Computed values

## Pr5Fe2B6 in R-3m
r2SCAN results
modulus of rigidity (G): 54 GPa
E: 127 GPa